Calculated properties

Within r2SCAN, cubic CsK2Sb (-3% biaxial strain in the (001) plane) is found to have a calculated direct band gap of 1.590 eV. When CsK2Sb (cubic, Fm-3m) is measured, the band gap is 1.0 eV (p-type photocathode).